First-principles data

[r2SCAN] magnesium replacing nickel at a Σ5 (310)[001] symmetrical tilt boundary in CsCl-structured NiAl, number of solute atoms per unit GB area = 1.29 nm⁻² (remark: not checked against measurements): minimum E_seg with respect to an equivalent bulk NiAl site (negative if bound) = -1.13 eV